* Ag1 O6 Sr2 W1 in C2/m, #12, uniaxial [001] strain of +1.2%: TM density of states N(E) averaged over approximately EF ± 0.2 eV 0.302 states/eV per atom
* Ag1 Al5 Cu4 in P4/mmm, #123: PBEsol density of states N(E) averaged over approximately EF ± 0.2 eV 0.336 states/eV per atom
* Ir2 Nb3 Zr3 in Pmm2, #25, shear strain of +2.25% between the [100] and [001] directions: HSE06 density of states N(E) averaged over approximately EF ± 0.2 eV 0.612 states/eV per atom, elastic strain energy 1.023 meV per atom, shear stress τ 0.827 GPa
* Pt1 Ru1 in P4/mmm, #123, shear strain of +2.25% between the [001] and [100] directions: r2SCAN-L density of states N(E) averaged over approximately EF ± 0.2 eV 1.470 states/eV per atom, mean Fermi speed 4.444 10⁵ m/s, elastic strain energy 4.532 meV per atom, shear stress τ 4.297 GPa